Simulation summary

1. H/Si(001)-(2×1), H-covered everywhere but the reaction site, reaction GeCl4(g) → GeCl3* + Cl* (dissociative adsorption) at neighbouring atoms of two dimers in one row (bare Si and bare Si), 2.36 nm² supercell: transition-state theory on r2SCAN+rVV10 (remark: this method missed its lab check on barriers; a lower path may exist) log10(rate/s⁻¹) per free site from the gas at 1 Torr, 400 °C 2.6, log10(rate/s⁻¹) per free site from the gas at 1 Torr, 600 °C 2.5, log10(rate/s⁻¹) per free site from the gas at 1 Torr, 800 °C 2.5, log10(rate/s⁻¹) per free site from the gas at 1 Torr, 1000 °C 2.5, common logarithm of the rate constant in s⁻¹ for the adsorbed reactant to cross the barrier at 400 °C 11.2, common logarithm of the rate constant in s⁻¹ for the adsorbed reactant to cross the barrier at 600 °C 11.5
2. clean AlN(0001)-2×2 with Al adatoms, reaction NH2N(CH3)2(g) → NH2* + N(CH3)2* (dissociative adsorption; NH2 goes to the Al rest atom and N(CH3)2 to the Al adatom) at an adatom and the nearest rest atom (bare Al and bare Al), 1.00 nm² cell: transition-state theory on HSE06-D3(BJ)//r2SCAN+rVV10 (remark: r2SCAN+rVV10 missed its lab check on barriers) log10(r/s⁻¹) per free site from the gas at 1 Torr and 1600 °C 4.5, lg(k/s⁻¹) for passage over the barrier from the adsorbed state at 1100 °C 10.8, lg(k/s⁻¹) for passage over the barrier from the adsorbed state at 1350 °C 11.2, lg(k/s⁻¹) for passage over the barrier from the adsorbed state at 1600 °C 11.5
3. amorphous SiO2 with 4.1 F/nm², ligand transfer F* + GeCl4 → Cl* + GeFCl3, which hands Cl to a top Si atom (originally bonded to 3 O and 1 F), 1.45 nm² supercell: transition-state theory on RPBE//r2SCAN+rVV10 (remark: r2SCAN+rVV10 missed its lab check on barriers; one patch of a glass that a learned potential made; the surface is metastable, as it has a lower form) log10(rate/s⁻¹) per free site, from the gas at 1 Torr and 150 °C -29.1, log10(rate/s⁻¹) per free site, from the gas at 1 Torr and 250 °C -23.4, log10(rate/s⁻¹) per free site, from the gas at 1 Torr and 350 °C -19.5
4. MgF2(110), ligand transfer F* + SnCl4 → Cl* + SnFCl3, which hands Cl to a top Mg atom (originally bonded to 5 F), 1.58 nm² cell: transition-state theory on HSE06-D3(BJ)//r2SCAN+rVV10 (remark: r2SCAN+rVV10 missed its lab check on barriers; a higher saddle may lie on the way; a lower path may exist; the products lie above the transition state; the saddle may be that of another motion) log10(rate/s⁻¹) per free site, from the gas at 1 Torr and 350 °C 4.4, lg(k/s⁻¹) at 150 °C, reactant already adsorbed 4.4, lg(k/s⁻¹) at 250 °C, reactant already adsorbed 5.8, lg(k/s⁻¹) at 350 °C, reactant already adsorbed 6.8
5. bare AlSb(110), reaction Sb(CH3)3(g) → Sb(CH3)2* + CH3* (dissociative adsorption; Sb(CH3)2 goes to the Sb atom and CH3 to the Al atom) at two bonded surface atoms (bare Al and bare Sb), 1.61 nm² supercell: transition-state theory on HSE06-D3(BJ)//r2SCAN+rVV10 (remark: r2SCAN+rVV10 missed its lab check on barriers; a higher saddle may lie on the way) log10(rate/s⁻¹) per free site from the gas at 1 Torr, 400 °C -1.5, log10(rate/s⁻¹) per free site from the gas at 1 Torr, 550 °C -0.9, log10(rate/s⁻¹) per free site from the gas at 1 Torr, 700 °C -0.5, common logarithm of the rate constant in s⁻¹ for the adsorbed reactant to cross the barrier at 400 °C 0.3, common logarithm of the rate constant in s⁻¹ for the adsorbed reactant to cross the barrier at 550 °C 2.8, common logarithm of the rate constant in s⁻¹ for the adsorbed reactant to cross the barrier at 700 °C 4.5
6. α-Al2O3(0001) hydroxylated to 15.3 bridging OH/nm², reaction O-Ta(NMe2)4* + H2O → O-Ta(NMe2)3(OH)* + HNMe2 (co-reactant's ligand exchange; following O-H* + Ta(NMe2)5 → O-Ta(NMe2)4* + HNMe2; the grafted Ta is bonded to one O of the surface), cell area 1.37 nm²: transition-state theory on r2SCAN+rVV10 (remark: this method missed its lab check on barriers; a higher saddle may lie on the way) log10(r/s⁻¹) per free site from the gas at 1 Torr and 100 °C 1.9, log10(r/s⁻¹) per free site from the gas at 1 Torr and 200 °C 1.8, log10(r/s⁻¹) per free site from the gas at 1 Torr and 300 °C 1.7, log10(r/s⁻¹) per free site from the gas at 1 Torr and 400 °C 1.7, lg(k/s⁻¹) for passage over the barrier from the adsorbed state at 100 °C 4.1, lg(k/s⁻¹) for passage over the barrier from the adsorbed state at 200 °C 5.7
7. fluorinated bixbyite In2O3(111), with 3.4 F per nm², ligand transfer F* + SiBr4 → Br* + SiFBr3, which hands Br to a top In atom (originally bonded to 3 O and 3 F), 1.78 nm² cell: transition-state theory on ωB97M-V//r2SCAN+rVV10 (remark: r2SCAN+rVV10 missed its lab check on barriers; a higher saddle may lie on the way; a lower path may exist; the barrier may be largely the molecule's release from another site) log10(rate/s⁻¹) per free site, from the gas at 1 Torr and 150 °C -1.7, log10(rate/s⁻¹) per free site, from the gas at 1 Torr and 250 °C -1.3, log10(rate/s⁻¹) per free site, from the gas at 1 Torr and 350 °C -0.9
8. SiC (4H polytype, (11-20) face, H-covered), reaction Al(CH3)3(g) + H* → Al(CH3)2* + CH4(g) (exchange with a surface group; the two bonds swap partners) at a surface Si atom, cell area 1.07 nm²: transition-state theory on HSE06-D3(BJ)//r2SCAN+rVV10 with a ωB97M-V cluster correction (remark: not checked against measurements) log10(r/s⁻¹) per free site from the gas at 1 Torr and 1100 °C -3.7, log10(r/s⁻¹) per free site from the gas at 1 Torr and 1350 °C -2.9, log10(r/s⁻¹) per free site from the gas at 1 Torr and 1600 °C -2.2, lg(k/s⁻¹) for passage over the barrier from the adsorbed state at 1100 °C 5.2, lg(k/s⁻¹) for passage over the barrier from the adsorbed state at 1350 °C 6.3, lg(k/s⁻¹) for passage over the barrier from the adsorbed state at 1600 °C 7.1
9. bare NiO(100), etch step SF6(g) → 2 F (each on 1 Ni) + SF4 (on 1 Ni), where the SF4 is held only through its F, with no bond from its S to the surface (SF6 breaking its S-F bond), 1.38 nm² cell: transition-state theory on r2SCAN+rVV10 (remark: not checked against measurements; a barrierless path may exist; a spin crossing wasn't calculated; a structure isn't fully relaxed; no Hubbard U) log10(rate/s⁻¹) per free site, from the gas at 1 Torr and 25 °C 1.1, log10(rate/s⁻¹) per free site, from the gas at 1 Torr and 250 °C 2.4, log10(rate/s⁻¹) per free site, from the gas at 1 Torr and 600 °C 3.3, lg(k/s⁻¹) at 25 °C, reactant already adsorbed 6.1, lg(k/s⁻¹) at 250 °C, reactant already adsorbed 9.5, lg(k/s⁻¹) at 600 °C, reactant already adsorbed 11.4
10. Si0.5Ge0.5(100)-(2×1) surface, each dimer atom capped by one F, etch step F2(g) → F (on a further Ge and a further Si) + F (on the site's own Si), with the surface's Ge-Si parted (the first reaction of F2 near the Si-Ge dimer bond of (*Ge)2(*GeF)SiF), near the site: one Ge atom starts bonded to F at 1.74, Si at 2.40, Si at 2.41, Si at 2.46 Å, 1.22 nm² cell: transition-state theory on RPBE//r2SCAN+rVV10 (remark: r2SCAN+rVV10 missed its lab check on barriers; another bond may react more easily; one random arrangement of the alloy; the saddle may be that of another motion) log10(rate/s⁻¹) per free site, from the gas at 1 Torr and 25 °C 0.2, log10(rate/s⁻¹) per free site, from the gas at 1 Torr and 250 °C 1.7, log10(rate/s⁻¹) per free site, from the gas at 1 Torr and 600 °C 2.6
11. LaF3(0001), ligand transfer F* + GeCl4 → Cl* + GeFCl3, which hands Cl to a top La atom (originally bonded to 9 F), 1.33 nm² cell: transition-state theory on r2SCAN+rVV10 (remark: this method missed its lab check on barriers; other bonds change too; the saddle may be that of another motion) log10(rate/s⁻¹) per free site, from the gas at 1 Torr and 150 °C 0.4, log10(rate/s⁻¹) per free site, from the gas at 1 Torr and 250 °C 0.5, log10(rate/s⁻¹) per free site, from the gas at 1 Torr and 350 °C 0.6, lg(k/s⁻¹) at 150 °C, reactant already adsorbed 4.6, lg(k/s⁻¹) at 250 °C, reactant already adsorbed 6.1, lg(k/s⁻¹) at 350 °C, reactant already adsorbed 7.1
12. bare GaAs(110), reaction H2O(g) → OH* + H* (dissociative adsorption; OH goes to the Ga atom and H to the As atom) at two bonded surface atoms (bare Ga and bare As), 1.35 nm² supercell: transition-state theory on r2SCAN+rVV10 (remark: this method missed its lab check on barriers) log10(rate/s⁻¹) per free site from the gas at 1 Torr, 400 °C -1.1, log10(rate/s⁻¹) per free site from the gas at 1 Torr, 550 °C -0.4, log10(rate/s⁻¹) per free site from the gas at 1 Torr, 700 °C 0.1, common logarithm of the rate constant in s⁻¹ for the adsorbed reactant to cross the barrier at 400 °C 2.7, common logarithm of the rate constant in s⁻¹ for the adsorbed reactant to cross the barrier at 550 °C 4.6, common logarithm of the rate constant in s⁻¹ for the adsorbed reactant to cross the barrier at 700 °C 5.9
13. Ge(110), with one H on each top Ge atom, etch step Br2(g) → Br (held as an anion, near the surface but with no covalent bond to it) + Br (on the site's own Ge and its neighbour Ge), with the surface's Ge-Ge (the named bond) parted (the first reaction of Br2 near the Ge-Ge chain bond of (*Ge)(*GeH)2GeBr), 1.36 nm² cell: transition-state theory on r2SCAN+rVV10 (remark: this method missed its lab check on barriers; a lower path may exist; another bond may react more easily) log10(rate/s⁻¹) per free site, from the gas at 1 Torr and 25 °C -5.4, log10(rate/s⁻¹) per free site, from the gas at 1 Torr and 250 °C -2.2, log10(rate/s⁻¹) per free site, from the gas at 1 Torr and 600 °C -0.4, lg(k/s⁻¹) at 25 °C, reactant already adsorbed -0.8, lg(k/s⁻¹) at 250 °C, reactant already adsorbed 4.9, lg(k/s⁻¹) at 600 °C, reactant already adsorbed 7.9
14. (100) HfF4 surface, ligand transfer F* + SiCl4 → Cl* + SiFCl3, which hands Cl to a top Hf atom (originally bonded to 6 F; already with 2 Cl in place of as many F), 1.52 nm² supercell: transition-state theory on RPBE//r2SCAN+rVV10 (remark: r2SCAN+rVV10 missed its lab check on barriers) log10(rate/s⁻¹) per free site, from the gas at 1 Torr and 150 °C -29.8, log10(rate/s⁻¹) per free site, from the gas at 1 Torr and 250 °C -24.1, log10(rate/s⁻¹) per free site, from the gas at 1 Torr and 350 °C -20.2
15. β-phase Ga2O3(010) surface after hydroxylation, with areal densities of 5.8 nm⁻² for terminal OH and 5.8 nm⁻² for bridging OH, reaction O-GaEt2* + N2O → O-GaEt(OEt)* + N2 (oxidant's insertion; following O-H* + GaEt3 → O-GaEt2* + C2H6; the grafted Ga is bonded to one O and one OH of the surface), 1.37 nm² supercell: transition-state theory on r2SCAN+rVV10 (remark: not checked against measurements) log10(rate/s⁻¹) per free site from the gas at 1 Torr, 100 °C -18.8, log10(rate/s⁻¹) per free site from the gas at 1 Torr, 200 °C -14.2, log10(rate/s⁻¹) per free site from the gas at 1 Torr, 300 °C -11.1, log10(rate/s⁻¹) per free site from the gas at 1 Torr, 400 °C -8.9, common logarithm of the rate constant in s⁻¹ for the adsorbed reactant to cross the barrier at 100 °C -14.1, common logarithm of the rate constant in s⁻¹ for the adsorbed reactant to cross the barrier at 200 °C -8.4
16. uncovered InAs(110) surface, reaction H2S → SH* + H* (dissociative adsorption), 1.57 nm² supercell: transition-state theory on HSE06-D3(BJ)//r2SCAN+rVV10 (remark: r2SCAN+rVV10 missed its lab check on barriers) log10(rate/s⁻¹) per free site from the gas at 1 Torr, 200 °C 0.4, log10(rate/s⁻¹) per free site from the gas at 1 Torr, 300 °C 0.7, log10(rate/s⁻¹) per free site from the gas at 1 Torr, 400 °C 0.9, common logarithm of the rate constant in s⁻¹ for the adsorbed reactant to cross the barrier at 100 °C -0.6, common logarithm of the rate constant in s⁻¹ for the adsorbed reactant to cross the barrier at 200 °C 2.1, common logarithm of the rate constant in s⁻¹ for the adsorbed reactant to cross the barrier at 300 °C 3.9
17. otherwise H-passivated C(111) diamond surface, reaction B(CH3)3(g) → B(CH3)2* + CH3* (dissociative adsorption) at two neighbouring top atoms (bare C and bare C), 0.88 nm² supercell: transition-state theory on HSE06-D3(BJ)//r2SCAN+rVV10 (remark: r2SCAN+rVV10 missed its lab check on barriers; a spin crossing wasn't calculated; a structure isn't fully relaxed; its electronic state is in doubt) log10(rate/s⁻¹) per free site from the gas at 1 Torr, 700 °C -1.2, log10(rate/s⁻¹) per free site from the gas at 1 Torr, 900 °C -1.0, log10(rate/s⁻¹) per free site from the gas at 1 Torr, 1100 °C -1.0
18. unmodified (001) face of monoclinic-phase WO3, etch step SOCl2(g) → 2 Cl (each on 1 W) + SO (on 1 O) (SOCl2 breaking its S-Cl bond), 1.08 nm² supercell: transition-state theory on ωB97M-V//r2SCAN+rVV10 (remark: not checked against measurements) log10(rate/s⁻¹) per free site, from the gas at 1 Torr and 25 °C -2.2, log10(rate/s⁻¹) per free site, from the gas at 1 Torr and 250 °C -1.3, log10(rate/s⁻¹) per free site, from the gas at 1 Torr and 600 °C -0.6, lg(k/s⁻¹) at 25 °C, reactant already adsorbed -0.5, lg(k/s⁻¹) at 250 °C, reactant already adsorbed 4.8, lg(k/s⁻¹) at 600 °C, reactant already adsorbed 7.6
19. uncovered InP(110) surface, reaction MeOH → OMe* + H* (dissociative adsorption), 1.47 nm² supercell: transition-state theory on r2SCAN+rVV10 (remark: this method missed its lab check on barriers) log10(rate/s⁻¹) per free site from the gas at 1 Torr, 200 °C -1.8, log10(rate/s⁻¹) per free site from the gas at 1 Torr, 300 °C -1.2, log10(rate/s⁻¹) per free site from the gas at 1 Torr, 400 °C -0.7, common logarithm of the rate constant in s⁻¹ for the adsorbed reactant to cross the barrier at 100 °C -4.7, common logarithm of the rate constant in s⁻¹ for the adsorbed reactant to cross the barrier at 200 °C -1.1, common logarithm of the rate constant in s⁻¹ for the adsorbed reactant to cross the barrier at 300 °C 1.4
20. amorphous Si2N2O with NH2, OH and NH surface densities of 1.7, 3.4 and 3.4 nm⁻², respectively, etch step (*O)Si(OH)3 + H2O(g) → *OH + Si(OH)4(g) (H2O breaking the last Si-O back bond, with a neighbouring group of the surface as the proton's relay; once the site has reacted with 2 H2O), Si site, reactant r(Si-O) = 1.62, 1.62, 1.63, 1.63 Å, rupture of the 1.62 Å bond, A_cell = 1.18 nm²: transition-state theory on rev-vdW-DF2//r2SCAN+rVV10 (remark: r2SCAN+rVV10 missed its lab check on barriers; its edge-sharing tetrahedra may be unusually reactive; one patch of a glass that a learned potential made; one site of one small amorphous model; the products lie above the transition state; the surface is metastable, as it has a lower form) log10(r/s⁻¹) for barrier crossing per vacant site from the gas at 1 Torr and 25 °C -12.0, log10(r/s⁻¹) for barrier crossing per vacant site from the gas at 1 Torr and 250 °C -5.9, log10(r/s⁻¹) for barrier crossing per vacant site from the gas at 1 Torr and 600 °C -2.6, log10 of the rate constant in s⁻¹ for passage from the adsorbed state through the TS at 25 °C -8.4, log10 of the rate constant in s⁻¹ for passage from the adsorbed state through the TS at 250 °C 0.5, log10 of the rate constant in s⁻¹ for passage from the adsorbed state through the TS at 600 °C 5.2
21. (111) CaF2 surface, ligand transfer F* + TiCl4 → Cl* + TiFCl3, which hands Cl to a top Ca atom (originally bonded to 7 F), 1.52 nm² supercell: transition-state theory on r2SCAN+rVV10 (remark: this method missed its lab check on barriers; a higher saddle may lie on the way; the products lie above the transition state) log10(rate/s⁻¹) per free site, from the gas at 1 Torr and 250 °C 4.3, log10(rate/s⁻¹) per free site, from the gas at 1 Torr and 350 °C 3.6, lg(k/s⁻¹) at 150 °C, reactant already adsorbed 4.5, lg(k/s⁻¹) at 250 °C, reactant already adsorbed 5.9, lg(k/s⁻¹) at 350 °C, reactant already adsorbed 6.8
22. bare (100) facet of ZrN, etch step CH3F(g) → CH3 (on 1 Zr) + F (on 1 Zr) (CH3F breaking its C-F bond), 1.36 nm² supercell: transition-state theory on rev-vdW-DF2//r2SCAN+rVV10 (remark: not checked against measurements) log10(rate/s⁻¹) per free site, from the gas at 1 Torr and 25 °C 4.3, log10(rate/s⁻¹) per free site, from the gas at 1 Torr and 250 °C 3.8, log10(rate/s⁻¹) per free site, from the gas at 1 Torr and 600 °C 3.8, lg(k/s⁻¹) at 25 °C, reactant already adsorbed 7.8, lg(k/s⁻¹) at 250 °C, reactant already adsorbed 10.2, lg(k/s⁻¹) at 600 °C, reactant already adsorbed 11.5
23. Cl-covered Ge(001)-2×1, reaction P(SiH3)3(g) + Cl* → P(SiH3)2* + SiH3Cl(g) (exchange with a surface group; the two bonds swap partners) at a surface Sn atom next to Ge, 2.56 nm² cell: transition-state theory on HSE06-D3(BJ)//r2SCAN+rVV10 (remark: not checked against measurements) log10(rate/s⁻¹) per free site from the gas at 1 Torr, 300 °C -1.2, log10(rate/s⁻¹) per free site from the gas at 1 Torr, 400 °C -1.2, log10(rate/s⁻¹) per free site from the gas at 1 Torr, 500 °C -1.1, common logarithm of the rate constant in s⁻¹ for the adsorbed reactant to cross the barrier at 300 °C 6.0, common logarithm of the rate constant in s⁻¹ for the adsorbed reactant to cross the barrier at 400 °C 7.0, common logarithm of the rate constant in s⁻¹ for the adsorbed reactant to cross the barrier at 500 °C 7.7
24. unmodified (001) face of monoclinic-phase ZrO2, etch step CF3I(g) → CF3 (on 1 O and 1 Zr) + I (on 2 Zr), with the surface's O-Zr formed (CF3I breaking its C-I bond), 1.07 nm² supercell: transition-state theory on ωB97M-V//r2SCAN+rVV10 (remark: not checked against measurements; the surface is metastable, as it has a lower form) log10(rate/s⁻¹) per free site, from the gas at 1 Torr and 25 °C -22.0, log10(rate/s⁻¹) per free site, from the gas at 1 Torr and 250 °C -12.1, log10(rate/s⁻¹) per free site, from the gas at 1 Torr and 600 °C -6.7, lg(k/s⁻¹) at 25 °C, reactant already adsorbed -21.5, lg(k/s⁻¹) at 250 °C, reactant already adsorbed -6.9, lg(k/s⁻¹) at 600 °C, reactant already adsorbed 0.8
25. H-precovered InN(000-1), reaction InCH3(g) + H* → InH(CH3)* (insertion in a surface bond) at a surface N atom, θ(H) = 3/4, in-plane cell area 1.30 nm²: transition-state theory on HSE06-D3(BJ)//r2SCAN+rVV10 (remark: not checked against measurements) log10(rate/s⁻¹) per free site from the gas at 1 Torr, 400 °C 0.8, log10(rate/s⁻¹) per free site from the gas at 1 Torr, 550 °C 1.2, log10(rate/s⁻¹) per free site from the gas at 1 Torr, 700 °C 1.4, common logarithm of the rate constant in s⁻¹ for the adsorbed reactant to cross the barrier at 400 °C 0.9, common logarithm of the rate constant in s⁻¹ for the adsorbed reactant to cross the barrier at 550 °C 3.2, common logarithm of the rate constant in s⁻¹ for the adsorbed reactant to cross the barrier at 700 °C 4.7
26. fluorinated monoclinic HfO2(-111), with 18.3 F per nm², ligand transfer F* + SiF2Cl2 → Cl* + SiF3Cl, which hands Cl to a top Hf atom (originally bonded to 5 F and 3 O), 1.31 nm² cell: transition-state theory on ωB97M-V//r2SCAN+rVV10 (remark: r2SCAN+rVV10 missed its lab check on barriers; the barrier may be largely the molecule's release from another site; the products lie above the transition state; the starting site has a lower form; the surface is metastable, as it has a lower form) log10(rate/s⁻¹) per free site, from the gas at 1 Torr and 150 °C -6.8, log10(rate/s⁻¹) per free site, from the gas at 1 Torr and 250 °C -5.5, log10(rate/s⁻¹) per free site, from the gas at 1 Torr and 350 °C -4.6, lg(k/s⁻¹) at 150 °C, reactant already adsorbed -1.2, lg(k/s⁻¹) at 250 °C, reactant already adsorbed 1.2, lg(k/s⁻¹) at 350 °C, reactant already adsorbed 2.9
27. amorphous GaF3 model, ligand transfer F* + SiHCl(CH3)2 → Cl* + SiHF(CH3)2, which hands Cl to a top Ga atom (originally bonded to 5 F), 1.39 nm² supercell: transition-state theory on ωB97M-V//r2SCAN+rVV10 (remark: r2SCAN+rVV10 missed its lab check on barriers; one site of one small amorphous model) log10(rate/s⁻¹) per free site, from the gas at 1 Torr and 150 °C 3.6, log10(rate/s⁻¹) per free site, from the gas at 1 Torr and 250 °C 2.9, log10(rate/s⁻¹) per free site, from the gas at 1 Torr and 350 °C 2.5, lg(k/s⁻¹) at 150 °C, reactant already adsorbed 9.3, lg(k/s⁻¹) at 250 °C, reactant already adsorbed 9.9, lg(k/s⁻¹) at 350 °C, reactant already adsorbed 10.3
28. otherwise hydrogen-passivated GaN(0001) with an in-plane strain of −1.5%, reaction NH3(g) + CH3* → NH2* + CH4(g) (exchange with a surface group; the molecule's H atom bonds to the surface group's C atom, and the rest of the molecule stays on the surface) at a surface Ga atom, 3/4 ML H, with an H-terminated Ga neighbour, 1.02 nm² supercell: transition-state theory on r2SCAN+rVV10 (remark: not checked against measurements) log10(rate/s⁻¹) per free site from the gas at 1 Torr, 700 °C 4.2, log10(rate/s⁻¹) per free site from the gas at 1 Torr, 900 °C 3.9, log10(rate/s⁻¹) per free site from the gas at 1 Torr, 1100 °C 3.7, common logarithm of the rate constant in s⁻¹ for the adsorbed reactant to cross the barrier at 700 °C 5.9, common logarithm of the rate constant in s⁻¹ for the adsorbed reactant to cross the barrier at 900 °C 7.2, common logarithm of the rate constant in s⁻¹ for the adsorbed reactant to cross the barrier at 1100 °C 8.0
29. (11-20) face of alpha-AlF3, ligand transfer F* + SiHCl(CH3)2 → Cl* + SiHF(CH3)2, which hands Cl to a top Al atom (originally bonded to 5 F), 1.39 nm² supercell: transition-state theory on ωB97M-V//r2SCAN+rVV10 (remark: r2SCAN+rVV10 missed its lab check on barriers; a lower path may exist; the products lie above the transition state) log10(rate/s⁻¹) per free site, from the gas at 1 Torr and 150 °C 2.3, log10(rate/s⁻¹) per free site, from the gas at 1 Torr and 250 °C 1.9, log10(rate/s⁻¹) per free site, from the gas at 1 Torr and 350 °C 1.6, lg(k/s⁻¹) at 150 °C, reactant already adsorbed 3.7, lg(k/s⁻¹) at 250 °C, reactant already adsorbed 5.4, lg(k/s⁻¹) at 350 °C, reactant already adsorbed 6.5
30. bare Ge(001)-2×1 surface, reaction SiH4(g) → SiH3* + H* (dissociative adsorption; SiH3 goes to the Ge atom and H to the B atom) at the two atoms of one dimer (bare Ge and bare B), 2.56 nm² supercell: transition-state theory on RPBE//r2SCAN+rVV10 (remark: r2SCAN+rVV10 missed its lab check on barriers; a higher saddle may lie on the way; the saddle covers only a later part of the step) log10(rate/s⁻¹) per free site from the gas at 1 Torr, 400 °C 1.8, log10(rate/s⁻¹) per free site from the gas at 1 Torr, 500 °C 1.9